First-principles data

| compound | theory | distance to the nearest Os atom at the step's foot [Å] | atoms-in-molecules (Bader) charge at the step foot [e] | Hirshfeld local magnetic moment magnitude at the bottom of the step [μ_B] |
|---|---|---|---|---|
| isolated Cu(ads) at step B (triangular microfacet) of Os(0001) | r2SCAN+rVV10 | 2.47 | 0.13 | 0.00 |